First-principles data

Q: What does rigid-ion Morse (force field) give for the ordered Mg0.75Zn0.25O (100) surface (I4/mmm) (10.7 Å thick layer)?
A: The surface energy is 1.1 J/m².

Q: What does PBEsol give for the CsInI2 (10-10) surface (P-3m1) (13.4 Å thick layer) (remark: doubtful: it includes the strain energy of another functional's geometry)?
A: The surface energy is 0.1 J/m².